diffusion of the Si vacancy along the Σ3 (111)[1-10] symmetric tilt grain boundary in fluorite NiSi2
functional: DFT-PBEsol
remark: not checked against measurements
segregation energy relative to the same defect in bulk NiSi2 (negative = favourable): 0.85 eV